Simulation summary

- CsCNS (Pnma), +2.4% shear deformation between [010] and [001]: HSE06@PBE calculated band gap 5.37 eV